Simulation summary

Within ωB97M-V/SMD//B3LYP-D4, the reaction H2O + Ge(SiH3)3(OSiH3) → Ge(OH)(SiH3)2(OSiH3) + SiH4 in aqueous solution (in pure water, 1 M undissociated molecules, continuum solvation only) (remark: checked against only a few measurements) is found to have a free-energy change ΔG from reactants to products at 25 °C of -24.8 kJ mol⁻¹ and a ΔE_rxn (electronic) of -7.3 kJ mol⁻¹. Within PBE0-D3(BJ)/SMD//B3LYP-D4, the reaction S(O)2(OH)(OOH) + Si(OH)2(GeH3)2 → H2SO4 + Si(OH)2(GeH3)(OGeH3) in aqueous solution (in pure water, 1 M undissociated molecules, continuum solvation only) (remark: checked against only a few measurements) is found to have a free-energy change ΔG from reactants to products at 25 °C of -471.3 kJ mol⁻¹. Within PBE0-D3(BJ)/SMD//B3LYP-D4, the aqueous reaction CH3COOH + In(OH)2(PH2)(H2O) → In(OH)2(OC(O)(CH3))(H2O) + PH3 (undissociated molecules at 1 mol/L in pure water, no explicit solvent) (remark: checked against only a few measurements) is found to have a free-energy change ΔG from reactants to products at 25 °C of 7.4 kJ mol⁻¹. Within DLPNO-CCSD(T)/CBS//B3LYP-D4 plus ωB97M-V/SMD solvation, the reaction H2O + GeH(OH)2(GeH3) → H2 + Ge(OH)3(GeH3) in aqueous solution (in pure water, 1 M undissociated molecules, continuum solvation only) (remark: checked against only a few measurements) is found to have a free-energy change ΔG from reactants to products at 25 °C of -24.6 kJ mol⁻¹. the aqueous reaction HF + Si(OH)3(OGe(OH)3) → Si(OH)4 + GeF(OH)3 (undissociated molecules at 1 mol/L in pure water, no explicit solvent) was studied in ωB97M-V/C-PCM//B3LYP-D4 (remark: checked against only a few measurements), where its free-energy change ΔG from reactants to products at 25 °C equals -19.1 kJ mol⁻¹. the reaction HF + Si(OH)2(CH2SiH3)2 → SiH3(CH3) + SiF(OH)2(CH2SiH3) in aqueous solution (in pure water, 1 M undissociated molecules, continuum solvation only) was studied in PBE0-D3(BJ)/SMD//B3LYP-D4 (remark: checked against only a few measurements; the continuum hydrates HF too weakly), where its free-energy change ΔG from reactants to products at 25 °C equals -128.5 kJ mol⁻¹. Within r²SCAN-D4/SMD//B3LYP-D4, the reaction in water with H2O2 and Ti(OH)3(OSi(OH)3) as reactants and Ti(OH)3(OOH) and Si(OH)4 as products (in pure water, 1 M undissociated molecules, continuum solvation only) (remark: checked against only a few measurements) is found to have a free-energy change ΔG from reactants to products at 25 °C of -6.1 kJ mol⁻¹. Within LC-ωPBE-D3(BJ)/SMD//B3LYP-D4, the aqueous reaction H2O + Si(OH)(GeH3)(SiH3)2 → Si(OH)2(SiH3)2 + GeH4 (undissociated molecules at 1 mol/L in pure water, no explicit solvent) (remark: checked against only a few measurements) is found to have a free-energy change ΔG from reactants to products at 25 °C of -73.6 kJ mol⁻¹. the aqueous reaction H2O2 + [Si(OH)3(OIn(OH)3)]⁻ → [In(OH)3(OOH)]⁻ + Si(OH)4 (undissociated molecules at 1 mol/L in pure water, no explicit solvent) was studied in PBE0-D3(BJ)/SMD//B3LYP-D4 (remark: checked against only a few measurements), where its free-energy change ΔG from reactants to products at 25 °C equals 25.5 kJ mol⁻¹. the reaction H2O + Si(OH)3(AsH2) → Si(OH)4 + AsH3 in aqueous solution (in pure water, 1 M undissociated molecules, continuum solvation only) was studied in DLPNO-CCSD(T)/CBS//B3LYP-D4 plus ωB97M-V/SMD solvation (remark: checked against only a few measurements), where its free-energy change ΔG from reactants to products at 25 °C equals -90.2 kJ mol⁻¹. Within PBE0-D3(BJ)/SMD//B3LYP-D4, the aqueous reaction HF + Ga(OH)2(NHGa(OH)2(H2O))(H2O) → Ga(OH)2(NH2)(H2O) + GaF(OH)2(H2O) (undissociated molecules at 1 mol/L in pure water, no explicit solvent) (remark: checked against only a few measurements; the continuum hydrates HF too weakly) is found to have a free-energy change ΔG from reactants to products at 25 °C of -46.7 kJ mol⁻¹. the reaction HF + SiH2(OH)(SiH3) → SiH2F(SiH3) + H2O in aqueous solution (in pure water, 1 M undissociated molecules, continuum solvation only) was studied in ωB97M-V/C-PCM//B3LYP-D4 (remark: checked against only a few measurements), where its free-energy change ΔG from reactants to products at 25 °C equals -29.2 kJ mol⁻¹. the reaction HF + SiH(GeH3)2(SiH3) → SiHF(GeH3)(SiH3) + GeH4 in aqueous solution (in pure water, 1 M undissociated molecules, continuum solvation only) was studied in r²SCAN-D4/SMD//B3LYP-D4 (remark: checked against only a few measurements; the continuum hydrates HF too weakly), where its free-energy change ΔG from reactants to products at 25 °C equals -75.8 kJ mol⁻¹. Within ωB97M-V/C-PCM//B3LYP-D4, the reaction H2O + SiH2(OSiH3)2 → SiH2(OH)(OSiH3) + SiH3(OH) in aqueous solution (in pure water, 1 M undissociated molecules, continuum solvation only) (remark: checked against only a few measurements) is found to have a free-energy change ΔG from reactants to products at 25 °C of 3.8 kJ mol⁻¹. Within LC-ωPBE-D3(BJ)/SMD//B3LYP-D4, the reaction CH3C(O)OOH + Si(OH)3(CH2SiH3) → CH3COOH + Si(OH)3(OCH2SiH3) in aqueous solution (in pure water, 1 M undissociated molecules, continuum solvation only) (remark: checked against only a few measurements) is found to have a free-energy change ΔG from reactants to products at 25 °C of -308.1 kJ mol⁻¹. the reaction NH2OH + SiF(NH2)2(NHSiH3) → SiF(NH2)2(ONH2) + SiH3(NH2) in aqueous solution (in pure water, 1 M undissociated molecules, continuum solvation only) was studied in ωB97M-V/C-PCM//B3LYP-D4 (remark: checked against only a few measurements), where its free-energy change ΔG from reactants to products at 25 °C equals -26.7 kJ mol⁻¹.